DFT results

compound; space group; theory; result
Y6Sc2Ag; P42/mnm; r2SCAN; "Y 4d partial density of states at the Fermi level per eV per Y atom 1.02; Sc 3d partial density of states at the Fermi level per eV per Sc atom 1.11; Ag 4d partial density of states at the Fermi level per eV per Ag atom 0.12"
TaPt6Ga; P4/mmm; r2SCAN; formation energy per atom -0.6 eV/atom